Simulation summary

Compound  Case  Functional  avg. B bond length, mid-domain [Å]  Average boron bond length at the domain wall [Å]  Mean bond length l_av of B at the top of the barrier to domain-wall motion [Å]
(21-30)-plane 180° domain wall of wz-BN  an IDB* with a kink every 2½ cells, whose step moves those kinks, at -2% biaxial strain across the polar axis  r2SCAN+rVV10  1.544  1.536  1.532